First-principles data

TiRh3 (Pm-3m)
functional: r2SCAN
remark: not checked against measurements
Fermi surface area summed over both spins: 43.0 Å⁻²
mean Fermi velocity: 5.57 ×10⁵ m/s
density of states at the Fermi level: 0.817 states/(eV atom)